* GaCu2S3 [Imm2, No. 44]: r2SCAN resistivity times mean free path along worst axis 30.4 ×10⁻¹⁶ Ω m²
* Ga2IrTi5 [I4/mmm, No. 139]: r2SCAN resistivity times mean free path along worst axis 25.7 ×10⁻¹⁶ Ω m²
* GaCu2Ca [P6_3/mmc, No. 194]: r2SCAN resistivity times mean free path along worst axis 31.8 ×10⁻¹⁶ Ω m²
* Ni12SiB5 [Immm, No. 71]: r2SCAN resistivity times mean free path along worst axis 19.2 ×10⁻¹⁶ Ω m²
* In2ScY2 [Immm, No. 71]: r2SCAN resistivity times mean free path along worst axis 47.9 ×10⁻¹⁶ Ω m², spin polarisation of current 37 %
* Mg5Pt4Zn4 [I4/m]: r2SCAN resistivity times mean free path along worst axis 19.6 ×10⁻¹⁶ Ω m²
* Y3Cu4Al7 [C2/m]: r2SCAN resistivity times mean free path along worst axis 24.6 ×10⁻¹⁶ Ω m²
* ordered CaRh2Sb0.5As1.5 [P-4m2, No. 115]: r2SCAN resistivity times mean free path along worst axis 54.6 ×10⁻¹⁶ Ω m²
* Ca2RhZn6 [P-3m1]: r2SCAN resistivity times mean free path along worst axis 15.6 ×10⁻¹⁶ Ω m²
* AuSc2S [Cmcm, No. 63]: r2SCAN resistivity times mean free path along worst axis 64.5 ×10⁻¹⁶ Ω m²
* SrCu11 [I41/amd]: r2SCAN resistivity times mean free path along worst axis 14.8 ×10⁻¹⁶ Ω m²
* InSc6S4 [Cmcm, No. 63]: r2SCAN resistivity times mean free path along worst axis 52.6 ×10⁻¹⁶ Ω m²
* Ta9Ni2S6 [P-62m, No. 189]: r2SCAN resistivity times mean free path along worst axis 140 ×10⁻¹⁶ Ω m²
* Al4Hf2C5 [R-3m, No. 166]: r2SCAN resistivity times mean free path along worst axis 114 ×10⁻¹⁶ Ω m²
* SnGa6Zn [P4/mmm, No. 123]: r2SCAN resistivity times mean free path along worst axis 7.20 ×10⁻¹⁶ Ω m²
* SnInBa [P6_3/mmc, No. 194]: r2SCAN resistivity times mean free path along worst axis 95.3 ×10⁻¹⁶ Ω m²
* ordered Ta0.25Nb0.75V2 [P3m1, No. 156]: r2SCAN resistivity times mean free path along worst axis 21.4 ×10⁻¹⁶ Ω m²
* Cu3Pd12Co [P4/mmm, No. 123]: r2SCAN resistivity times mean free path along worst axis 9.63 ×10⁻¹⁶ Ω m², spin polarisation of current 28 %
* Y4AsPSe2 [P2/m, No. 10]: r2SCAN resistivity times mean free path along worst axis 23.7 ×10⁻¹⁶ Ω m²
* VMn3Ir4 [Pmmm]: r2SCAN resistivity times mean free path along worst axis 63.3 ×10⁻¹⁶ Ω m²
* AlSc2Si2 [C2/m, No. 12]: r2SCAN resistivity times mean free path along worst axis 33.5 ×10⁻¹⁶ Ω m²
* In5Rh6Ti [Cmmm, No. 65]: r2SCAN resistivity times mean free path along worst axis 35.0 ×10⁻¹⁶ Ω m²
* VPd6Bi [P4/mmm]: r2SCAN resistivity times mean free path along worst axis 18.9 ×10⁻¹⁶ Ω m²
* In5Ho3 [Cmcm, No. 63]: r2SCAN resistivity times mean free path along worst axis 30.0 ×10⁻¹⁶ Ω m²
* PtPdLaSr [Amm2, No. 38]: r2SCAN resistivity times mean free path along worst axis 21.1 ×10⁻¹⁶ Ω m²
* YZn3Ga2 [Immm]: r2SCAN resistivity times mean free path along worst axis 34.6 ×10⁻¹⁶ Ω m²
* InPd4La2As3 [P-4m2, No. 115]: r2SCAN resistivity times mean free path along worst axis 36.3 ×10⁻¹⁶ Ω m²
* Pd7SrBa12 [R-3, No. 148]: r2SCAN resistivity times mean free path along worst axis 109 ×10⁻¹⁶ Ω m²
* Ga4Cu3PtY2 [P-4m2, No. 115]: r2SCAN resistivity times mean free path along worst axis 18.6 ×10⁻¹⁶ Ω m²
* La3Pt4Al7 [C2/m]: r2SCAN resistivity times mean free path along worst axis 36.5 ×10⁻¹⁶ Ω m²
* Zn3Au2RhZr3 [P-62m, No. 189]: r2SCAN resistivity times mean free path along worst axis 40.9 ×10⁻¹⁶ Ω m²
* Ni2GdSiH [Cmcm, No. 63]: r2SCAN resistivity times mean free path along worst axis 33.3 ×10⁻¹⁶ Ω m²